Simulation summary

With r²SCAN, we obtain for La6Ni4RuAl3Sn (P-6m2, #187) an unscreened plasma frequency of 2.15 eV, a Fermi-surface rms average of vF of 2.13 ×10⁵ m/s, a ρλ of 25.3 ×10⁻¹⁶ Ω m², a minimum plasma frequency of 1.66 eV, a maximum Drude plasma frequency of 2.89 eV and a resistivity–mean free path product along the best axis of 14.3 ×10⁻¹⁶ Ω m².